Relaxed structures from a DFT study of interstitial H near the interface of SiO2 on the polar faces of 4H-SiC (model 3)

They can include metastable forms and reference structures, such as a clean host or a free molecule. Learned potentials proposed many of the starting structures, and made any amorphous part.

A periodic cell (C91H9O62Si119, net moment 1 μB), relaxed in r2SCAN:
281
Lattice="11.0972 0 0 -0.4268 11.089 0 -0.2774 0.1456 26.3739" pbc="T T T"
C 4.115 4.487 0.602
C 3.265 7.477 0.588
C 0.03 0.043 0.749
C 8.024 0.78 0.672
C 5.022 1.516 0.699
C 10.121 3.003 0.729
C 7.128 3.757 0.674
C 1.146 5.212 0.744
C 5.501 9.636 0.677
C 1.951 2.175 0.752
C 9.289 5.958 0.793
C 6.304 6.7 0.759
C 0.325 8.164 0.791
C 8.502 8.974 0.821
C 2.408 10.401 0.843
Si 3.708 2.743 1.234
Si 9.764 1.254 1.275
Si 6.73 2.019 1.308
Si 0.718 3.488 1.335
Si 8.841 4.234 1.321
Si 5.842 4.972 1.303
Si 2.858 5.73 1.263
Si 8.02 7.195 1.344
Si 5.004 7.932 1.3
Si 4.182 10.875 1.284
Si -0.113 6.447 1.367
Si 2.021 8.648 1.375
Si 10.221 9.437 1.407
Si 7.166 10.175 1.37
Si 1.617 0.535 1.621
C 9.721 1.265 3.201
C 6.719 2.011 3.2
C 3.715 2.75 3.165
C 0.739 3.488 3.23
C 8.846 4.226 3.216
C 5.851 4.969 3.195
C 2.877 5.719 3.178
C 8.007 7.206 3.231
C 5.002 7.93 3.2
C 7.157 10.153 3.243
C 4.162 10.877 3.201
C -0.105 6.449 3.252
C 2.032 8.654 3.262
C 10.168 9.414 3.284
C 1.607 0.532 3.412
Si 8.431 2.498 3.838
Si 5.429 3.245 3.822
Si 2.452 3.99 3.828
Si 7.568 5.464 3.839
Si 4.576 6.204 3.834
Si 6.293 0.288 3.852
Si 3.337 1.037 3.887
Si 0.302 1.781 3.907
Si 10.556 4.726 3.86
Si 1.604 6.932 3.872
Si 9.717 7.685 3.881
Si 6.715 8.422 3.852
Si 3.736 9.157 3.864
Si 0.759 9.873 3.945
Si 8.871 10.641 3.874
C 6.294 0.284 5.748
C 8.428 2.5 5.739
C 5.436 3.244 5.724
C 2.456 3.987 5.735
C 7.569 5.464 5.737
C 4.581 6.204 5.734
C 6.714 8.417 5.749
C 3.322 1.033 5.776
C 0.311 1.774 5.787
C 10.562 4.728 5.755
C 1.606 6.937 5.766
C 9.71 7.682 5.773
C 3.735 9.16 5.763
C 0.753 9.885 5.818
C 8.86 10.634 5.768
Si 1.602 0.537 6.404
Si 9.702 1.271 6.388
Si 6.717 2.011 6.359
Si 3.736 2.761 6.377
Si 0.749 3.503 6.382
Si 8.853 4.231 6.362
Si 5.859 4.971 6.358
Si 2.882 5.707 6.381
Si -0.102 6.452 6.39
Si 7.997 7.188 6.376
Si 5.009 7.922 6.382
Si 2.035 8.655 6.414
Si 10.134 9.401 6.415
Si 7.149 10.139 6.381
Si 4.165 10.882 6.392
C 6.714 2.008 8.244
C 8.86 4.236 8.247
C 5.857 4.97 8.247
C 1.595 0.534 8.294
C 9.702 1.265 8.266
C 3.729 2.758 8.263
C 0.752 3.502 8.266
C 2.88 5.71 8.274
C -0.095 6.463 8.28
C 8.001 7.19 8.263
C 5.006 7.916 8.276
C 2.031 8.661 8.304
C 10.135 9.404 8.306
C 7.149 10.132 8.273
C 4.158 10.879 8.276
Si 7.993 0.775 8.887
Si 5.004 1.522 8.89
Si 2.023 2.265 8.905
Si 10.138 2.989 8.872
Si 7.144 3.739 8.856
Si 4.152 4.478 8.905
Si 1.176 5.225 8.914
Si 9.293 5.971 8.883
Si 6.3 6.69 8.895
Si 3.301 7.424 8.934
Si 0.324 8.185 8.949
Si 8.433 8.903 8.932
Si 5.438 9.642 8.9
Si 2.451 10.388 8.923
Si 10.55 11.131 8.932
C 10.139 2.979 10.745
C 7.154 3.742 10.727
C 7.979 0.769 10.771
C 4.995 1.523 10.78
C 2.013 2.265 10.795
C 4.147 4.475 10.805
C 1.173 5.229 10.814
C 9.315 5.98 10.763
C 6.308 6.684 10.786
C 3.293 7.419 10.846
C 8.442 8.894 10.847
C 5.436 9.632 10.785
C 2.449 10.393 10.819
C 10.537 11.138 10.841
C 0.332 8.204 10.869
Si 8.882 4.241 11.294
Si 1.587 0.541 11.432
Si 9.656 1.285 11.434
Si 6.712 2.028 11.36
Si 3.711 2.751 11.431
Si 0.727 3.5 11.399
Si 5.875 4.953 11.382
Si 5.017 7.902 11.414
Si 7.143 10.128 11.411
Si 4.167 10.876 11.407
Si 2.869 5.688 11.488
Si -0.087 6.473 11.461
Si 8.02 7.146 11.451
Si 2.045 8.685 11.506
Si 10.139 9.425 11.523
C 8.931 4.262 13.098
C 6.697 2.038 13.213
C 5.868 4.926 13.241
C 1.578 0.563 13.313
C 3.685 2.738 13.334
C 0.694 3.506 13.277
C 5.027 7.868 13.287
C 7.13 10.106 13.286
C 4.186 10.874 13.291
C 9.602 1.299 13.358
C -0.055 6.491 13.373
C 8.028 7.1 13.379
C 2.081 8.711 13.449
C 2.867 5.661 13.451
C 10.144 9.452 13.488
Si 6.314 0.329 13.821
Si 0.23 1.785 13.838
Si 3.321 1.002 13.891
Si 8.333 2.689 13.893
Si 5.413 3.225 13.901
Si 10.534 4.766 13.871
Si 7.597 5.258 13.915
Si 4.634 6.13 13.905
Si 6.739 8.343 13.869
Si 2.361 3.895 14.019
Si 9.719 7.675 14.023
Si 3.856 9.152 13.99
Si 8.772 10.658 14.013
Si 1.651 6.982 14.051
Si 0.795 9.978 14.077
C 7.783 3.907 15.287
O 6.43 0.506 15.439
H 5.383 3.204 15.378
O 3.397 0.859 15.519
O 0.09 1.85 15.451
O 10.333 4.876 15.511
O 4.845 5.992 15.516
H 9.715 7.638 15.506
O 6.709 8.246 15.495
O 4.233 9.138 15.625
O 2.055 3.61 15.658
O 1.759 7.156 15.695
O 1.014 10.235 15.722
O 8.464 10.675 15.65
H 7.618 3.858 16.357
Si 1.012 2.634 16.515
Si 5.558 8.74 16.527
Si 7.12 11.083 16.485
Si 2.401 0.167 16.592
Si 10.547 4.884 17.111
Si 4.725 6.053 17.112
O 1.7 1.438 17.342
Si 1.879 6.74 17.257
O 6.326 9.928 17.324
O 7.921 1.196 17.478
O -0.006 3.41 17.505
O 3.195 5.865 17.536
O 0.63 5.835 17.585
O 5.221 7.538 17.556
O 5.548 4.863 17.805
O 2.745 10.539 17.805
O 9.339 5.503 18.007
O 1.84 7.868 18.415
Si 7.62 1.662 18.974
O 7.069 3.18 19.025
Si 5.751 4.098 19.213
Si 9.637 6.271 19.436
O 10.519 7.651 19.425
Si 2.6 10.533 19.419
O 4.493 3.166 19.625
O 6.54 0.682 19.698
Si 0.921 8.226 19.715
O 9.014 1.593 19.794
O 1.172 9.837 19.832
O 3.85 9.615 19.917
O 8.184 6.676 20
O 3.086 0.938 20.059
O 5.994 5.214 20.355
O 10.417 5.168 20.352
O 5.893 7.87 20.518
Si 3.865 2.18 20.759
Si 6.786 6.553 20.791
Si 4.788 8.933 21.044
O 1.368 7.626 21.166
Si 6.289 0.599 21.311
Si 9.065 1.684 21.401
O 5.039 1.546 21.683
O 2.936 3.053 21.745
O 9.422 3.184 21.837
Si 10.363 4.492 21.818
O 5.589 10.158 21.762
O 10.136 0.651 22.017
O 7.615 1.23 21.995
O 2.802 5.699 22.091
O 3.822 8.129 22.051
Si 2.475 7.276 22.297
O 0.705 4.136 22.433
O 7.127 6.389 22.37
Si 2.305 4.252 22.618
O 9.66 5.562 22.783
O 8.733 9.628 23.261
Si 8.268 5.991 23.434
Si 9.499 11.046 23.453
O 2.015 7.593 23.857
O -0.129 11 24.123
O 2.71 4.181 24.203
O 8.669 7.269 24.32
Si 8.054 8.73 24.427
O 9.03 0.824 24.473
O 7.778 4.896 24.49
O 6.447 8.605 24.527
O 5.282 4.134 24.606
O 7.135 2.419 24.666
O 3.956 9.107 24.688
O 5.96 11.092 24.667
O 4.074 6.401 24.759
Si 3.916 4.817 25.107
Si 3.163 7.727 25.052
Si 7.59 0.982 25.193
Si 6.76 3.871 25.194
Si 5.382 9.665 25.195
Si 0.818 0.38 25.568
O 1.357 1.955 25.705
O 8.535 9.431 25.795
O 1.742 10.537 25.792
H 4.751 1.643 25.973
H 9.878 3.172 26.004
H 0.814 5.351 26.018
H 6.045 6.845 26.038
H 9.046 6.119 26.078
H 0.048 8.322 26.067

A periodic cell (C91H9O62Si119, charge -1), relaxed in r2SCAN:
281
Lattice="11.0972 0 0 -0.4268 11.089 0 -0.2774 0.1456 26.3739" pbc="T T T"
C 4.102 4.484 0.599
C 3.254 7.473 0.584
C 0.019 0.04 0.747
C 8.013 0.777 0.67
C 5.01 1.513 0.696
C 10.109 3 0.727
C 7.116 3.754 0.672
C 1.134 5.208 0.741
C 5.491 9.633 0.675
C 1.939 2.171 0.751
C 9.277 5.955 0.79
C 6.292 6.697 0.756
C 0.313 8.161 0.788
C 8.49 8.972 0.819
C 2.397 10.397 0.841
Si 3.696 2.739 1.235
Si 9.752 1.251 1.277
Si 6.717 2.016 1.309
Si 0.706 3.485 1.336
Si 8.828 4.23 1.322
Si 5.829 4.97 1.304
Si 2.845 5.727 1.264
Si 8.009 7.192 1.344
Si 4.993 7.929 1.301
Si 4.17 10.872 1.284
Si -0.125 6.444 1.367
Si 2.009 8.645 1.374
Si 10.209 9.433 1.407
Si 7.154 10.173 1.372
Si 1.606 0.531 1.621
C 9.708 1.261 3.198
C 6.706 2.008 3.197
C 3.702 2.746 3.162
C 0.726 3.484 3.227
C 8.832 4.222 3.213
C 5.837 4.966 3.192
C 2.865 5.716 3.175
C -0.118 6.445 3.248
C 7.995 7.203 3.228
C 4.989 7.926 3.196
C 7.144 10.149 3.24
C 4.149 10.873 3.198
C 2.02 8.65 3.258
C 10.155 9.41 3.281
C 1.594 0.528 3.408
Si 8.418 2.495 3.841
Si 5.416 3.241 3.824
Si 2.438 3.986 3.831
Si 7.554 5.461 3.841
Si 4.563 6.2 3.836
Si 6.281 0.285 3.854
Si 3.324 1.033 3.889
Si 0.289 1.777 3.909
Si 10.542 4.722 3.862
Si 1.59 6.928 3.874
Si 9.704 7.68 3.883
Si 6.702 8.418 3.854
Si 3.723 9.153 3.866
Si 0.747 9.869 3.946
Si 8.858 10.638 3.877
C 6.28 0.28 5.745
C 8.414 2.496 5.736
C 5.422 3.24 5.721
C 2.442 3.983 5.731
C 7.555 5.46 5.735
C 4.567 6.199 5.731
C 6.7 8.413 5.746
C 3.309 1.028 5.772
C 0.297 1.769 5.784
C 10.547 4.724 5.751
C 1.592 6.932 5.763
C 9.696 7.677 5.77
C 3.721 9.156 5.759
C 0.739 9.879 5.814
C 8.847 10.63 5.765
Si 1.588 0.531 6.405
Si 9.688 1.267 6.392
Si 6.703 2.008 6.364
Si 3.723 2.757 6.382
Si 0.733 3.499 6.384
Si 8.838 4.227 6.368
Si 5.846 4.966 6.364
Si 2.869 5.702 6.385
Si -0.117 6.447 6.395
Si 7.984 7.183 6.38
Si 4.995 7.917 6.386
Si 2.022 8.651 6.417
Si 10.121 9.396 6.418
Si 7.135 10.134 6.384
Si 4.152 10.878 6.395
C 6.699 2.005 8.242
C 8.844 4.231 8.245
C 5.844 4.964 8.247
C 1.58 0.526 8.286
C 9.687 1.262 8.262
C 3.713 2.753 8.26
C 0.734 3.499 8.26
C 2.866 5.704 8.271
C -0.11 6.457 8.28
C 7.987 7.184 8.26
C 4.991 7.911 8.271
C 2.017 8.655 8.3
C 10.12 9.399 8.302
C 7.134 10.126 8.268
C 4.143 10.874 8.272
Si 7.978 0.771 8.893
Si 4.99 1.518 8.897
Si 2.004 2.258 8.903
Si 10.122 2.986 8.879
Si 7.13 3.734 8.871
Si 4.139 4.472 8.914
Si 1.163 5.219 8.917
Si 9.277 5.964 8.891
Si 6.285 6.685 8.902
Si 3.287 7.418 8.939
Si 8.417 8.897 8.935
Si 5.424 9.637 8.903
Si 2.438 10.383 8.926
Si 10.534 11.127 8.933
Si 0.31 8.181 8.951
C 10.122 2.976 10.747
C 7.144 3.737 10.736
C 7.962 0.765 10.764
C 4.981 1.516 10.775
C 1.99 2.256 10.773
C 4.133 4.468 10.803
C 1.161 5.222 10.812
C 9.3 5.973 10.766
C 6.292 6.678 10.779
C 3.28 7.413 10.846
C 8.426 8.887 10.843
C 5.421 9.628 10.781
C 2.434 10.387 10.818
C 10.52 11.131 10.834
C 0.319 8.199 10.863
Si 8.868 4.236 11.322
Si 1.569 0.538 11.428
Si 9.634 1.279 11.434
Si 6.688 2.032 11.394
Si 3.698 2.741 11.439
Si 0.716 3.489 11.399
Si 5.862 4.937 11.414
Si 5.007 7.896 11.416
Si 7.128 10.128 11.41
Si 4.154 10.875 11.41
Si 2.861 5.676 11.495
Si -0.1 6.468 11.457
Si 7.999 7.136 11.457
Si 2.033 8.678 11.51
Si 10.121 9.42 11.519
C 8.924 4.257 13.131
C 6.67 2.042 13.222
C 5.856 4.913 13.245
C 1.551 0.548 13.308
C 9.583 1.294 13.348
C 3.632 2.712 13.289
C 0.683 3.5 13.273
C 5.015 7.866 13.284
C 7.114 10.104 13.28
C 4.17 10.869 13.29
C -0.063 6.492 13.358
C 8.012 7.089 13.378
C 2.861 5.648 13.458
C 2.07 8.7 13.456
C 10.126 9.443 13.478
Si 6.298 0.345 13.819
Si 0.207 1.778 13.828
Si 3.297 1.003 13.874
Si 8.286 2.677 13.903
Si 10.542 4.767 13.869
Si 7.559 5.227 13.938
Si 4.641 6.113 13.904
Si 6.729 8.34 13.861
Si 2.362 3.867 14.014
Si 9.7 7.666 14.01
Si 3.851 9.149 13.992
Si 8.755 10.656 14
Si 5.323 3.212 14.098
Si 1.643 6.967 14.052
Si 0.774 9.966 14.07
O 6.407 0.461 15.444
O 0.062 1.845 15.444
C 7.765 3.866 15.382
O 3.362 0.839 15.503
O 10.473 4.943 15.52
O 4.849 6.078 15.52
H 9.707 7.632 15.494
O 6.712 8.267 15.491
O 4.227 9.13 15.633
O 8.463 10.675 15.643
O 2.042 3.587 15.658
O 1.728 7.125 15.707
O 0.985 10.213 15.721
H 6.931 3.609 16.025
H 8.621 4.085 15.998
Si 0.998 2.617 16.503
Si 5.563 8.748 16.526
Si 7.116 11.075 16.475
Si 2.377 0.152 16.576
Si 10.615 4.901 17.123
Si 4.755 6.076 17.108
O 1.667 1.413 17.338
Si 1.904 6.739 17.268
O 6.338 9.927 17.339
O 7.921 1.196 17.465
O -0.012 3.401 17.504
O 3.232 5.891 17.556
O 5.252 7.555 17.577
O 0.701 5.802 17.685
O 5.58 4.887 17.804
O 2.736 10.538 17.794
O 9.384 5.536 17.986
O 1.849 7.895 18.406
Si 7.623 1.665 18.955
O 7.081 3.183 19.04
Si 5.767 4.11 19.2
Si 9.649 6.293 19.42
O 10.525 7.676 19.428
Si 2.604 10.545 19.404
O 4.503 3.184 19.617
O 6.543 0.687 19.69
Si 0.932 8.242 19.706
O 9.017 1.582 19.784
O 1.18 9.852 19.841
O 3.853 9.629 19.912
O 3.095 0.952 20.045
O 8.189 6.692 19.976
O 6.006 5.219 20.355
O 10.409 5.193 20.358
O 5.899 7.881 20.518
Si 3.874 2.193 20.743
Si 6.796 6.563 20.773
Si 4.792 8.944 21.034
O 1.376 7.632 21.157
Si 6.291 0.608 21.299
Si 9.065 1.684 21.387
O 5.043 1.557 21.674
O 2.943 3.06 21.736
O 9.429 3.184 21.82
Si 10.362 4.497 21.811
O 5.591 10.168 21.758
O 10.133 0.652 22.015
O 7.617 1.236 21.989
O 3.827 8.139 22.044
O 2.81 5.705 22.086
Si 2.481 7.283 22.287
O 0.709 4.141 22.416
O 7.145 6.403 22.354
Si 2.308 4.257 22.606
O 9.662 5.545 22.805
O 8.723 9.629 23.258
Si 8.266 5.992 23.431
Si 9.489 11.047 23.449
O 2.015 7.595 23.848
O -0.14 10.997 24.121
O 2.7 4.184 24.195
O 8.668 7.271 24.318
Si 8.046 8.73 24.424
O 9.021 0.823 24.471
O 7.75 4.907 24.486
O 6.439 8.604 24.522
O 5.267 4.121 24.606
O 7.134 2.422 24.663
O 3.95 9.104 24.686
O 5.951 11.092 24.666
O 4.068 6.397 24.758
Si 3.157 7.724 25.049
Si 3.904 4.813 25.106
Si 7.581 0.983 25.193
Si 6.747 3.87 25.194
Si 5.375 9.664 25.194
Si 0.806 0.377 25.568
O 1.345 1.952 25.702
O 8.523 9.432 25.792
O 1.731 10.534 25.788
H 4.739 1.64 25.971
H 9.865 3.168 26.002
H 0.802 5.347 26.016
H 6.034 6.841 26.036
H 9.034 6.115 26.076
H 0.035 8.318 26.065

A periodic cell (C91H9O62Si119, charge +1), relaxed in r2SCAN:
281
Lattice="11.0972 0 0 -0.4268 11.089 0 -0.2774 0.1456 26.3739" pbc="T T T"
C 4.128 4.503 0.591
C 3.269 7.494 0.579
C 0.036 0.055 0.737
C 8.031 0.789 0.662
C 5.029 1.529 0.686
C 1.959 2.188 0.739
C 10.128 3.014 0.719
C 7.138 3.766 0.671
C 1.153 5.224 0.733
C 6.312 6.712 0.749
C 5.508 9.646 0.661
C 9.297 5.969 0.787
C 0.33 8.175 0.783
C 8.507 8.986 0.813
C 2.414 10.413 0.831
Si 3.715 2.755 1.223
Si 9.771 1.266 1.268
Si 6.736 2.029 1.303
Si 0.725 3.5 1.326
Si 8.851 4.244 1.319
Si 5.853 4.985 1.299
Si 2.863 5.742 1.255
Si 8.029 7.206 1.338
Si 5.012 7.943 1.293
Si 4.186 10.888 1.272
Si -0.106 6.459 1.362
Si 2.023 8.664 1.37
Si 10.228 9.448 1.4
Si 7.172 10.186 1.363
Si 1.624 0.548 1.611
C 9.726 1.276 3.191
C 6.725 2.022 3.19
C 3.72 2.763 3.153
C 0.744 3.499 3.219
C 8.853 4.237 3.21
C 5.857 4.981 3.186
C 2.882 5.732 3.166
C -0.099 6.46 3.244
C 8.014 7.217 3.222
C 5.006 7.942 3.188
C 7.161 10.164 3.232
C 4.167 10.889 3.187
C 2.036 8.667 3.254
C 10.173 9.426 3.275
C 1.611 0.544 3.4
Si 6.297 0.299 3.842
Si 8.437 2.509 3.831
Si 5.434 3.256 3.812
Si 2.456 4.002 3.819
Si 7.575 5.475 3.832
Si 4.581 6.215 3.823
Si 6.72 8.432 3.842
Si 3.341 1.049 3.876
Si 0.308 1.794 3.899
Si 10.563 4.736 3.854
Si 1.607 6.944 3.864
Si 9.723 7.696 3.873
Si 3.739 9.17 3.853
Si 0.764 9.887 3.938
Si 8.876 10.653 3.866
C 6.297 0.293 5.735
C 8.433 2.51 5.73
C 5.439 3.255 5.713
C 2.458 3.999 5.725
C 10.569 4.738 5.749
C 7.574 5.474 5.729
C 4.583 6.215 5.722
C 6.717 8.426 5.736
C 3.736 9.172 5.75
C 3.325 1.044 5.764
C 0.316 1.786 5.779
C 1.608 6.949 5.758
C 9.716 7.694 5.764
C 0.757 9.9 5.812
C 8.865 10.646 5.759
Si 6.72 2.021 6.345
Si 5.862 4.982 6.344
Si 1.607 0.552 6.399
Si 9.709 1.283 6.379
Si 3.738 2.773 6.363
Si 0.754 3.513 6.38
Si 8.86 4.241 6.353
Si 2.884 5.719 6.369
Si -0.099 6.463 6.384
Si 8.004 7.199 6.364
Si 5.01 7.934 6.366
Si 2.037 8.668 6.404
Si 10.139 9.414 6.407
Si 7.152 10.147 6.366
Si 4.168 10.893 6.377
C 6.716 2.016 8.23
C 3.728 2.77 8.248
C 8.866 4.245 8.238
C 5.858 4.982 8.233
C 8.008 7.2 8.25
C 1.599 0.552 8.295
C 9.711 1.278 8.258
C 0.756 3.511 8.272
C 2.878 5.721 8.263
C -0.096 6.472 8.277
C 5.005 7.93 8.257
C 2.03 8.672 8.296
C 10.139 9.417 8.3
C 7.152 10.138 8.256
C 4.157 10.889 8.262
Si 7.15 3.75 8.835
Si 10.983 0.055 8.928
Si 8.003 0.78 8.861
Si 4.998 1.534 8.868
Si 2.035 2.28 8.915
Si 10.141 3 8.874
Si 4.148 4.487 8.884
Si 1.175 5.236 8.91
Si 9.293 5.976 8.88
Si 6.303 6.709 8.866
Si 3.301 7.435 8.918
Si 0.323 8.193 8.941
Si 8.437 8.913 8.917
Si 5.439 9.655 8.88
Si 2.451 10.399 8.912
C 7.994 0.767 10.737
C 7.153 3.751 10.702
C 6.309 6.711 10.748
C 10.974 0.062 10.844
C 4.986 1.532 10.756
C 2.036 2.285 10.828
C 10.14 2.989 10.759
C 4.138 4.487 10.781
C 1.167 5.238 10.815
C 9.309 5.98 10.769
C 3.29 7.43 10.832
C 8.445 8.902 10.836
C 5.434 9.648 10.768
C 2.445 10.403 10.81
C 0.325 8.207 10.866
Si 6.713 2.018 11.286
Si 8.871 4.243 11.313
Si 5.866 4.982 11.308
Si 1.597 0.556 11.437
Si 9.658 1.289 11.43
Si 0.731 3.512 11.413
Si 8.014 7.156 11.436
Si 5.015 7.917 11.387
Si 7.145 10.137 11.385
Si 4.161 10.888 11.385
Si 3.752 2.778 11.462
Si 2.863 5.699 11.472
Si -0.096 6.476 11.462
Si 2.038 8.693 11.486
Si 10.138 9.435 11.514
C 6.706 1.996 13.101
C 8.896 4.255 13.139
C 5.847 4.987 13.129
C 1.596 0.587 13.326
C 0.701 3.516 13.3
C 5.019 7.885 13.267
C 7.128 10.113 13.265
C 4.176 10.882 13.273
C 9.602 1.298 13.368
C 3.783 2.784 13.449
C 2.857 5.677 13.441
C -0.072 6.487 13.388
C 8.016 7.112 13.372
C 2.065 8.719 13.43
C 10.14 9.46 13.489
Si 6.308 0.332 13.769
Si 0.23 1.794 13.848
Si 6.731 8.357 13.839
Si 3.351 1.028 13.906
Si 8.274 2.654 13.866
Si 5.637 3.301 13.894
Si 10.506 4.76 13.885
Si 7.527 5.266 13.886
Si 4.623 6.143 13.858
Si 3.835 9.16 13.95
Si 2.38 3.916 14.043
Si 1.639 6.993 14.035
Si 9.705 7.682 14.022
Si 8.761 10.659 14.009
Si 0.792 9.99 14.062
C 7.154 3.729 15.117
O 6.403 0.531 15.397
O 3.417 0.859 15.54
O 0.098 1.853 15.468
O 10.216 4.829 15.523
O 4.848 5.968 15.479
H 9.693 7.647 15.507
O 6.695 8.282 15.478
O 4.184 9.132 15.597
O 2.045 3.641 15.689
O 1.765 7.185 15.684
O 1.005 10.239 15.722
O 8.415 10.658 15.654
H 7.163 3.725 16.202
Si 1.007 2.654 16.528
Si 5.511 8.731 16.469
Si 7.063 11.085 16.457
Si 2.378 0.186 16.564
Si 10.506 4.884 17.105
Si 4.7 6.043 17.069
Si 1.862 6.736 17.229
O 6.199 9.954 17.315
O 1.7 1.446 17.357
O 7.869 1.173 17.48
O -0.004 3.431 17.526
O 3.172 5.849 17.506
O 0.577 5.877 17.537
O 5.176 7.543 17.523
O 5.53 4.871 17.788
O 2.727 10.551 17.803
O 9.305 5.502 18.014
O 1.854 7.844 18.43
Si 7.613 1.664 18.969
O 7.06 3.18 19.024
H 4.706 9.881 19.001
Si 5.747 4.107 19.188
Si 9.63 6.284 19.422
O 10.499 7.681 19.386
Si 2.55 10.596 19.389
O 4.492 3.163 19.6
O 6.526 0.684 19.719
Si 0.916 8.167 19.721
O 4.066 9.676 19.72
O 9.01 1.587 19.779
O 1.284 9.771 19.929
O 8.188 6.688 20.021
O 3.13 0.926 20.108
O 5.981 5.223 20.335
O 10.445 5.202 20.326
O 5.916 7.867 20.597
Si 3.885 2.227 20.776
Si 6.809 6.515 20.822
Si 4.862 8.942 21.11
O 1.273 7.537 21.177
Si 6.31 0.67 21.344
Si 9.105 1.7 21.386
O 5.055 1.605 21.707
O 2.937 3.099 21.723
O 9.502 3.193 21.797
Si 10.4 4.531 21.795
O 5.569 10.217 21.778
O 3.649 8.305 21.893
O 10.142 0.637 21.997
O 7.64 1.29 21.992
O 2.885 5.755 22.092
Si 2.424 7.296 22.292
O 0.75 4.233 22.414
O 7.117 6.333 22.393
Si 2.346 4.309 22.617
O 9.667 5.587 22.747
O 8.733 9.633 23.248
Si 8.289 5.976 23.449
Si 9.503 11.05 23.45
O 2.016 7.629 23.844
O -0.125 11.011 24.111
O 2.749 4.204 24.188
O 8.668 7.273 24.309
O 9.025 0.845 24.444
Si 8.054 8.736 24.419
O 7.848 4.859 24.494
O 6.445 8.609 24.488
O 5.323 4.202 24.587
O 3.968 9.117 24.649
O 5.973 11.091 24.642
O 7.104 2.417 24.657
O 4.07 6.432 24.739
Si 3.945 4.848 25.108
Si 3.164 7.752 25.057
Si 7.592 0.99 25.189
Si 6.78 3.877 25.198
Si 5.391 9.671 25.185
Si 0.825 0.39 25.561
O 1.366 1.965 25.69
O 8.524 9.445 25.781
O 1.748 10.542 25.777
H 4.76 1.656 25.961
H 9.883 3.185 25.995
H 0.818 5.363 26.008
H 6.054 6.855 26.027
H 9.058 6.126 26.073
H 0.052 8.334 26.059
